First-principles data

* GeSi3 in P-4m2, Fe on Ge's site, an ordered alloy: HSE nearest-neighbour Fe–Si distance, charge state 0 2.39 Å, off-center displacement of Fe (charge state 0) 0.02 Å, nearest-neighbour Fe–Si distance, charge state -1 2.38 Å, off-center displacement of Fe (charge state -1) 0.01 Å
* beta-MoSi2, Fe interstitial: HSE nearest-neighbour Fe–Si distance, charge state -1 2.03 Å, nearest-neighbour Fe–Si distance, charge state -2 2.00 Å